Computed values

formula & space group & system & theory & remark & result \\
\hline
InGaZnO4 in a low-density amorphous state at 5.53 g/cm³ & - & O atom (bonded to 1 In, 1 Ga and 1 Zn; 2.40 Å from the defect) at an O vacancy holding one H (charge -1; as H on metal; the missing O was bonded to 3 In and 1 Ga; nearest metals Ga at 2.0 Å, In at 2.2 Å, In at 2.3 Å, In at 2.7 Å and In at 3.0 Å) & r2SCAN & not checked against measurements; a learned potential made the glass; metals trap two of the electrons, and in HSE06 such forms are almost never as stable as charge +1; without the cell's charged background, about 0.2 eV higher per unit of positive charge; with the core hole its sign may differ & initial-state O 1s binding-energy shift (relative to its element's mean in the defect-free film) -0.41 eV; initial-state O 1s binding-energy shift (relative to the same atom without the defect) -0.02 eV \\
palladium monosilicide & Pnma & antisite Si on the Pd sublattice & RPBE + dilute-defect thermodynamics with r2SCAN vibrations & not checked against measurements & log10 of the equilibrium concentration per lattice site at 400 °C (stoichiometric crystal) -8.1; log10 of the equilibrium concentration per lattice site at 400 °C (0.2 at.% excess Pd) -15.3; log10 of the equilibrium concentration per lattice site at 400 °C (0.2 at.% excess Si) -2.8 \\
CoCl adspecies on the Si termination of CoSi2(111) & - & - & rev-vdW-DF2 & - & shortest bond from adsorbate Co to surface Si 2.24 Å; shortest bond from adsorbate Co to surface Co 2.50 Å; shortest bond from adsorbate Cl to surface Si 2.27 Å; Co-Cl bond length within the adsorbate 2.30 Å \\
free-standing (01-11) film of 6 cation layers cut from hexagonal (P-3m1) La2O3 & - & indexed on a 3.9 × 3.9 × 6.1 Å cell, 2×1 cell, with 3 HCl taken up on each face per 55 Å² cell & r2SCAN+rVV10 & not checked against measurements; sensitive to the arrangement of H & spacing between cation layers 1 and 2 (counted from the face with the higher vacuum level) 3.017 Å; spacing between cation layers 2 and 3 (counted from the face with the higher vacuum level) 3.019 Å; spacing between cation layers 3 and 4 (counted from the face with the higher vacuum level) 2.954 Å; spacing between cation layers 4 and 5 (counted from the face with the higher vacuum level) 3.018 Å; spacing between cation layers 5 and 6 (counted from the face with the higher vacuum level) 3.020 Å \\
elementary step Al(CH3)2Br* → Al(CH3)2* + Br* at the Al/Sc-terminated (111) surface of Al3Sc & - & - & harmonic transition-state theory on rev-vdW-DF2 & this method missed its lab check on barriers; the saddle is mainly another motion than the bond's breaking & log10 of the forward rate constant in s⁻¹ (200 °C) 10.4; log10 of the forward rate constant in s⁻¹ (300 °C) 10.8; log10 of the forward rate constant in s⁻¹ (400 °C) 11.0; log10 of the backward rate constant in s⁻¹ (300 °C, per site at unit coverages) 8.5; log10 of the reaction probability per collision from the gas (300 °C) 0.0 \\
reaction CF3C(O)2CHC(CF3)O* → hfac* + O* on Ir(111) & - & hfac: hexafluoroacetylacetonate & RPBE//rev-vdW-DF2 & not checked against measurements & reaction energy (each species adsorbed separately) 0.21 eV \\
SiO2(101) in the α-cristobalite phase functionalized with Si-H groups at 4.9 nm⁻² & - & reaction Si-H* + MoCl5 → Si-Cl* + MoHCl4, 1.63 nm² cell & HSE06-D3(BJ)//r2SCAN+rVV10 & not checked against measurements & reaction energy (from the separated reactants to the adsorbed products) -0.99 eV; reaction energy (from the separated reactants to the separated products) -0.46 eV; desorption energy of the gaseous product 0.53 eV \\
amorphous Ga2O3 & - & interstitial H (charge 0; as a hydroxyl; nearest metals Ga at 2.1 Å, Ga at 2.4 Å, Ga at 2.6 Å, Ga at 2.9 Å and Ga at 3.4 Å) & LAK on r2SCAN geometries & not checked against measurements; a learned potential made the glass; this form is never the stable one in HSE06 & standard deviation of the whole ESR pattern from In, Ga and H hyperfine splittings 116.2 mT; standard deviation of the whole ESR pattern from In, Ga and H hyperfine splittings (without the nucleus that adds most) 2.9 mT; participation ratio of the spin (as a share of a cell of about 180 atoms) 0.024 \\
antipolar orthorhombic (Pbca) Hf0.5Zr0.5O2 with Fe on 18.8% of the cation sites and compensating vacancies on 4.69% of the O sites & - & stress-free, one quasi-random Hf13Zr13Fe6O61 cell & HSE06 on r2SCAN+rVV10 geometries & not checked against measurements & energy relative to the polar Pca21 phase -8.7 meV per formula unit \\
F occupying the oxygen site in amorphous 2:1:1 In-Ga-Zn oxide & - & charge -1, as a fluoride ion, with two electrons trapped near it, with F bonded to In at 2.05 Å, Ga at 2.24 Å & r2SCAN & a learned potential made the glass & highest harmonic wavenumber of the defect's atoms, with the host held 404 cm-1; Bader charge of that F -0.78 e \\
a-In–Ga–Zn–O with cation ratio In:Ga:Zn = 3:2:1 & - & In atom (bonded to 4 O; to 5 O without the defect; 2.61 Å from the defect) at an O vacancy holding one H (charge +1; as H on metal; the missing O was bonded to 2 In and 1 Zn; nearest metals In at 1.9 Å, Zn at 2.3 Å, In at 2.6 Å, Ga at 2.9 Å and Ga at 3.3 Å) & LAK on r2SCAN geometries & such values missed their lab check, which had only other elements; a learned potential made the glass; includes a lasting rearrangement of the glass & quadrupole coupling C_Q of ¹¹⁵In 195 MHz \\
3C-carborundum & - & N interstitial, 3C polytype, charge +2, C2v symmetry & r2SCAN & - & bond length N-C (at the defect) 1.272 Å; net spin moment 1 μB \\